DFT results

1. InGaAlSb3 (P3m1), +6.75% shear strain between [1-100] and [0001]: DFT-PBE total energy per atom referenced to zero strain 10.21 meV atom⁻¹, stress in shear 1.546 GPa
2. MgCdTe2 (#160): WC mean atomic volume 34.2 Å³/atom
3. PbSnSSe (#25): DFT-PBE lowest optical phonon frequency at Γ (imaginary shown as negative) 27.35 cm-1
4. Zr5C2N3 (#166), -1.5% (0001) biaxial strain: DFT (r2SCAN) (0001) out-of-plane strain 0.922 %